Simulation summary

Within r2SCAN, SrIr3Ge7 (No. 167) is found to have a unscreened plasma energy of free electrons of 2.42 eV, a least unscreened plasma energy over polarisations of 2.04 eV, a lowest plasmon of 17.72 eV, a sunlight absorbed by an opaque piece of 51 %, a daylight through a 10 nm film of 21 % and a width of hyperbolic range of 0.00 eV.
Within r2SCAN, ordered Y2Mg0.5Zn0.5Al (No. 166) is found to have a unscreened plasma energy of free electrons of 2.87 eV, a least unscreened plasma energy over polarisations of 2.76 eV, a lowest plasmon of 12.95 eV, a sunlight absorbed by an opaque piece of 46 %, a daylight through a 10 nm film of 20 % and a width of hyperbolic range of 0.00 eV.